DFT results

crystal & case & functional & Al-Cl distance (bond that the reaction forms) [Å] & Al-Cl Mayer bond order (bond that the reaction forms) \\
\hline
an intermediate of the gas-phase ligand exchange AlCl3 + Al(CH3)3 → Al(CH3)Cl2 + Al(CH3)2Cl & singlet, with both the old and the new bonds & ωB97X-D3(BJ) & 2.31 & 0.57 \\
product-side complex on the gas-phase ligand-exchange pathway from MoO$_{2}$Cl$_{2}$ + Al(CH$_{3}$)$_{3}$ to MoO$_{2}$(CH$_{3}$)Cl + Al(CH$_{3}$)$_{2}$Cl & singlet & ωB97X-D3(BJ) & 2.26 & 0.64 \\